methylated amorphous SiO2 (a model of SiOCH), with 2.8 Si-CH3 and 1.4 OH per nm², carrying the product of O-H* + MoF6 → O-MoF5* + HF, H2 adsorbed, 1.45 nm² cell, gas at 10 Pa; transition-state theory on HSE06-D3(BJ)//r²SCAN+rVV10 (remark: not checked against measurements; one patch of a glass that a learned potential made; the slab may have a lower form); log10 of the equilibrium fractional coverage by the intact molecule, ignoring reactions (250 °C) -6.9
NaCl-type MgO–BeO superlattice with (110) orientation, repeat unit of 5 + 1 cation layers, cell fully relaxed in Pm symmetry; DFT-LDA (remark: not checked against measurements); theoretical band gap 5.0 eV
interstitial molecular O₂ in amorphous InGaZnO₄ quenched at 270 K/ps, void-adjacent site, q = 0 geometry: triplet O₂, d(O–In) = 2.57 Å, no metal bond on the second O; HSE06 hybrid DFT (remark: a learned potential made the glass; not checked against measurements, and a related check on crystals missed; one site in one model); transition level below conduction band (0/-2) 0.52 eV; transition level below conduction band (0/-1) 0.77 eV; transition level below conduction band (-1/-2) 0.27 eV
aqueous-phase [Fe(C₃H₃O₄)(H₂O)₅]2+, octahedral, sextet, ligand bound by 1 carboxyl O, protonated at carboxyl O; ligand, in any protonation state: malonate; ωB97M-V/SMD//B3LYP-D4 with no outer waters; HOMO energy -11.117 eV; LUMO energy (may be a diffuse state) -2.124 eV; continuum solvation energy -921.2 kJ/mol; dipole moment (about the center of mass) 16.93 D